Within PET-OMat-S+D3(BJ) (machine-learned potential), ordered W0.5Mo0.5STe (Cm) is found to have a formation energy from the elements of -0.54 eV/atom.
Within LAK, MgCd2Zn3O6 (C222) is found to have a theoretical widest DOS gap near the Fermi level EF of 1.126 eV and a theoretical gap between the highest occupied and lowest unoccupied levels of 1.126 eV.